| Crystal | Symmetry | Functional | Remark | Formation energy [eV/atom] |
|---|---|---|---|---|
| nickel ruthenium silicide Ni₇RuSi₁₂ | C222, orthorhombic | PBEsol | - | -0.3 |
| ordered Ta₀.₂₅Nb₀.₇₅As₀.₅P₀.₅ | Cm, monoclinic | PBEsol | - | -0.9 |
| Ir₃Se₂Te₄ | C2/m, monoclinic | PBEsol | - | -0.3 |
| intermetallic Ca₂Ir₂Ni | Immm, orthorhombic | HSE06 | doubtful: it includes the strain energy of another functional's geometry | -0.3 |
| intermetallic Zr₅ZnPb₃ | P6₃/mcm, hexagonal | LAK | doubtful: it includes the strain energy of another functional's geometry | -0.3 |
| intermetallic InSn₃Bi | P2₁/m, monoclinic | PBEsol+D3(BJ) | doubtful: it includes the strain energy of another functional's geometry | -0.1 |
| BiMg₂KRbSb | Imm2, orthorhombic | PET-OMAD-S (machine-learned potential) | - | -0.5 |
| tantalum vanadium sulfide Ta₃VS₁₀ | Pm, monoclinic | rVV10 | - | -0.8 |
| Ag₃Ca₃AsSb₂ | P6̄2m, hexagonal | PBEsol | - | -0.7 |
| MgSc2Br6 | C2/m | LDA | doubtful: it includes the strain energy of another functional's geometry | -1.9 |
| hafnium niobium platinum germanide HfNbPt₂Ge₂ | Pmn2₁, orthorhombic | MACE-MPA-0 (machine-learned potential) | - | -0.7 |
| intermetallic Pd₆AgAl₂ | Fmmm, orthorhombic | PBEsol | - | -0.5 |